{"formula": "L21 GdCu2In", "xc": "r2SCAN", "max. atomic moment [Bohr magnetons]": 7.08, "saturation magnetization [T]": 0.00, "unsigned degree of spin polarisation at E_F [%]": 0.00, "ferromagnetic stabilization energy relative to the lowest competing magnetic order [meV per magnetic atom]": -15}
{"formula": "MgFeCrO4", "sg": "#91", "case": "temperature: 300", "xc": "Boltzmann equation in the hybrid HSE06", "phonon ⟨Γ/ω⟩ at room temperature (HSE06, BTE) [%]": 0.60, "κ_C/(κ_P + κ_C) at room temperature (phonon BTE, HSE06) [%]": 1.70}
{"formula": "antiperovskite La3AlN", "sg": "Pm-3m", "xc": "r2SCAN", "elastic shear modulus [GPa]": 45, "Young's modulus of elasticity [GPa]": 112}
{"formula": "Ga7Pb2", "sg": "#162", "xc": "r2SCAN", "ΔE_f [eV atom⁻¹]": 0.16}
{"formula": "BaCuInF7", "sg": "#15", "case": "temperature: 300", "xc": "Boltzmann equation in PET-OMat, on a structure that the potential relaxed and DFT didn't", "remark": "without scattering by spins", "orientationally averaged κ_ph at room temperature from the BTE with MLIP force constants [W m⁻¹ K⁻¹]": 1.18, "BTE-calculated κ_latt in the direction of easiest heat flow at room temperature (ML interatomic potential) [W m⁻¹ K⁻¹]": 1.53, "smallest eigenvalue of κ_lat (ML potential, phonon BTE, T = 300 K) [W m⁻¹ K⁻¹]": 0.77, "anisotropy factor κ_lat(max)/κ_lat(min) at room temperature from the BTE with MLIP force constants": 1.99, "orientation-averaged phonon thermal conductivity at room temperature excluding phonon-isotope scattering (BTE with MLIP force constants) [W m⁻¹ K⁻¹]": 1.18, "aa component of the lattice thermal conductivity tensor at room temperature (phonon Boltzmann equation, ML interatomic potential) [W m⁻¹ K⁻¹]": 1.46}
{"formula": "distrontium cerate", "sg": "#55", "xc": "phonons at Γ and the response to a field (r²SCAN)", "DC dielectric constant specified in the AMSET settings": 15.2, "effective polar phonon frequency in energy units [meV]": 59}
{"formula": "Ta3O7F", "sg": "#65", "xc": "r2SCAN", "ΔE_f [eV atom⁻¹]": -3.09}
{"formula": "GaSI", "sg": "Pca21", "xc": "DD-RSH-CAM with spin-orbit coupling", "theoretical electronic band gap [eV]": 3.75}
{"formula": "Ta13W3 (011) surface", "sg": "#38", "xc": "r²SCAN+rVV10", "γ_surf [J m-2]": 3.17}
{"formula": "indium sulfide", "sg": "#167", "expt.": "In2S3 (I41/amd): formation enthalpy -82.8 kcal/mol (Knudsen mass spectrometry)", "xc": "r2SCAN", "ΔE_f [eV atom⁻¹]": -0.75}
{"formula": "Rb4Ni3F10", "sg": "I4/mmm", "xc": "Boltzmann equation in the hybrid HSE06", "κ_C/(κ_P + κ_C) at room temperature (phonon BTE, HSE06) [%]": 13.05, "phonon ⟨Γ/ω⟩ at room temperature (HSE06, BTE) [%]": 3.68}
{"formula": "GaVO4", "sg": "Cmcm", "case": "temperature: 300, mass of: Ga, mass: 52.0", "xc": "Boltzmann equation in PET-OMat, on a structure that the potential relaxed and DFT didn't, with Ga's mass set to 52", "proportion of lattice thermal conductivity due to intermode tunnelling at room temperature (Boltzmann transport, ML interatomic potential, modified mass for one element) [%]": 4.00, "Γ_4ph/Γ_total of heat-carrying modes (300 K, MLIP-based BTE, modified mass for one element) [%]": 4.0, "phonon mean free path at 50% cumulative lattice thermal conductivity at room temperature (BTE, machine-learning potential, one element's mass changed) [nm]": 34.7, "a-axis lattice thermal conductivity at room temperature (BTE, machine-learned potential, atomic mass of one element modified) [W m⁻¹ K⁻¹]": 12.27, "BTE-calculated LTC along the b axis at room temperature using a machine-learned force field with one element assigned a different mass [W m⁻¹ K⁻¹]": 9.54, "c-axis lattice thermal conductivity κ_l at room temperature from Boltzmann transport with a machine-learning force field (MLFF) and a modified mass for one atomic species [W m⁻¹ K⁻¹]": 8.37}